Calculated properties

compound	symmetry	method	result
Rb2KInBr6	P2_1/c	r2SCAN+rVV10	magnitude of the K quadrupole coupling constant 0.688 MHz; highest pure quadrupole resonance frequency of potassium 0.356 MHz; electric field gradient Vzz at In 1.33 ×10²¹ V/m²; In quadrupolar asymmetry parameter ηQ 0.41; magnitude of the In quadrupole coupling constant 24.8 MHz; highest pure quadrupole resonance frequency of indium 4.08 MHz
Sc2HfFe	Pnma	DFT (r2SCAN)	magnitude of the Hf quadrupole coupling constant 1122 MHz; highest pure quadrupole resonance frequency of hafnium 234 MHz; electric field gradient Vzz at Fe 3.69 ×10²¹ V/m²; Fe quadrupolar asymmetry parameter ηQ 0.81
HfAu6Al	C2/m	DFT (r2SCAN)	magnitude of the Al quadrupole coupling constant 4.71 MHz; highest pure quadrupole resonance frequency of aluminum 1.27 MHz
Ca3IrN3	P6_3/m	DFT (r2SCAN)	magnitude of the N quadrupole coupling constant 2.37 MHz; highest pure quadrupole resonance frequency of nitrogen 1.87 MHz
CaCu3Zn2	Cmcm	DFT (r2SCAN)	magnitude of the Zn quadrupole coupling constant 8.23 MHz; highest pure quadrupole resonance frequency of zinc 2.43 MHz
C16H15NO2S	P-1	r2SCAN+rVV10	magnitude of the S quadrupole coupling constant 34.8 MHz; highest pure quadrupole resonance frequency of sulfur 17.9 MHz
TcHBrCl6	P1	r2SCAN+rVV10	magnitude of the H quadrupole coupling constant 0.073 MHz; highest pure quadrupole resonance frequency of hydrogen 0.057 MHz; electric field gradient Vzz at Br 128 ×10²¹ V/m²; Br quadrupolar asymmetry parameter ηQ 0.01; magnitude of the Br quadrupole coupling constant 953 MHz; highest pure quadrupole resonance frequency of bromine 476 MHz
Sc3In3TiS8	R-3m	DFT (r2SCAN)	magnitude of the In quadrupole coupling constant 71.2 MHz; highest pure quadrupole resonance frequency of indium 11.8 MHz; electric field gradient Vzz at Ti -0.80 ×10²¹ V/m²; Ti quadrupolar asymmetry parameter ηQ 0.00; magnitude of the Ti quadrupole coupling constant 4.77 MHz; highest pure quadrupole resonance frequency of titanium 1.02 MHz
RbAlTi2O6	C2/c	DFT (r2SCAN)	magnitude of the Al quadrupole coupling constant 3.07 MHz; highest pure quadrupole resonance frequency of aluminum 0.897 MHz; electric field gradient Vzz at Ti 2.66 ×10²¹ V/m²; Ti quadrupolar asymmetry parameter ηQ 0.83; magnitude of the Ti quadrupole coupling constant 15.9 MHz; highest pure quadrupole resonance frequency of titanium 3.16 MHz
Ca2YbSb2	P-3m1	r2SCAN+rVV10	magnitude of the Sb quadrupole coupling constant 17.8 MHz; highest pure quadrupole resonance frequency of antimony 5.35 MHz
Sr3ZnRhO6	R-3c	DFT (r2SCAN)	magnitude of the Zn quadrupole coupling constant 10.4 MHz; highest pure quadrupole resonance frequency of zinc 3.13 MHz; electric field gradient Vzz at Rh -8.00 ×10²¹ V/m²; Rh quadrupolar asymmetry parameter ηQ 0.00; electric field gradient Vzz at O 6.38 ×10²¹ V/m²; O quadrupolar asymmetry parameter ηQ 0.53
Ni4PdCu4	I4/mmm	DFT (r2SCAN)	magnitude of the Pd quadrupole coupling constant 6.35 MHz; highest pure quadrupole resonance frequency of palladium 1.72 MHz; electric field gradient Vzz at Cu 1.23 ×10²¹ V/m²; Cu quadrupolar asymmetry parameter ηQ 0.14; magnitude of the Cu quadrupole coupling constant 6.55 MHz; highest pure quadrupole resonance frequency of copper 3.28 MHz
MgHfCuIn	P4mm	DFT (r2SCAN)	magnitude of the Hf quadrupole coupling constant 834 MHz; highest pure quadrupole resonance frequency of hafnium 179 MHz; electric field gradient Vzz at Cu 1.04 ×10²¹ V/m²; Cu quadrupolar asymmetry parameter ηQ 0.00; magnitude of the Cu quadrupole coupling constant 5.55 MHz; highest pure quadrupole resonance frequency of copper 2.77 MHz
Hf6C3ON2	C2/m	DFT (r2SCAN)	magnitude of the N quadrupole coupling constant 0.304 MHz; highest pure quadrupole resonance frequency of nitrogen 0.261 MHz
Pd2Pt3Sb2	C2/m	DFT (r2SCAN)	magnitude of the Sb quadrupole coupling constant 37.9 MHz; highest pure quadrupole resonance frequency of antimony 10.9 MHz
ZrNF	P21/c	DFT (r2SCAN)	magnitude of the N quadrupole coupling constant 0.246 MHz; highest pure quadrupole resonance frequency of nitrogen 0.237 MHz; electric field gradient Vzz at F -4.28 ×10²¹ V/m²; F quadrupolar asymmetry parameter ηQ 1